We ran DFT (r2SCAN) on neutral antisite phosphorus on the chromium sublattice in WCr₂P₃ in P6̄m2 (24-atom cell, from the pure elements) (remark: doubtful: it includes the strain energy of another functional's geometry) and found that its formation enthalpy is 3.70 eV.
We ran HSEsol on a (100)-oriented In₃GaTe₄ surface in I4̄2m (12.4 Å film) and found that its calculated E_g is 0.65 eV.
When a two-dimensional structure of ScSbSeTe₂ in R3m (2 layers) is calculated with r2SCAN+rVV10 (remark: doubtful), the work function Φ is 3.28 eV.
When HfTiSi4 in F222 is calculated with MACE-MPA-0 (machine-learned potential), the arithmetic mean of the Voigt and Reuss shear moduli is 94.67 GPa and the Young's modulus (Voigt–Reuss–Hill average) is 235.6 GPa.
We ran PET-OMAD-S (machine-learned potential) on bismuth at the tellurium position (next to 2 Hf and 1 Ta) in HfTaTe₄ in P2/m (1 in 16) (remark: doubtful: it includes the strain energy of another functional's geometry) and found that its ΔE_sub is 1.35 eV.
We ran DFT-PBEsol on the (010) surface of M'-YTaO4 in P2/c (10.8 Å film) and found that its mean nearest-neighbor separation is 1.958 Å, its z_max − z_min of the slab's atomic positions is 9.979 Å and its minimum interatomic distance is 1.844 Å.
When gallium at the tin position (site 1 of 2) in AgCu₅Sn₂ in Pmm2 (25% Ga) is calculated with rSCAN, the N(E) within ~0.4 eV of E_F is 0.247 states/eV per atom.
We ran DFT-PBE on the (0001) surface of ScZn3 in P63/mmc (6.6 Å film) (remark: doubtful) and found that its N(E) within ~0.2 eV of E_F is 0.400 states/eV per atom.